DFT results

According to PBE0-D3(BJ) on r2SCAN+rVV10 geometries, one H2 molecule in non-crystalline Y2Si2O7 (lowest-energy interstitial site of one cell, centre 2.57 Å from the nearest pristine host atom, shortest contact with the host H···O 2.24 Å) (remark: not checked against measurements; a learned potential made the glass) has a solution energy (from the free gas, negative if bound) of -0.11 eV.